zinc blende SiGe (F-43m), substitutional silver impurity at the silicon site, an ordered alloy, charge +1, spin 1, about Cs symmetry, nucleus: Si with 4 Ge at 2.40 Å, 5.97 Å from the atom with the most spin, mean of 4 alike by DD-PBE0 on HSE06 geometries => net spin on the atom (in its Voronoi cell) 0.018 electrons
zinc blende SiC, substitutional tungsten impurity at the silicon site, 3C polytype, charge 0, spin 1, about Td symmetry, nucleus: Si with 4 C at 1.88 to 1.89 Å, 5.35 Å from the atom with the most spin, mean of 12 alike by DD-PBE0 on HSE06 geometries => net spin on the atom (in its Voronoi cell) 0.001 electrons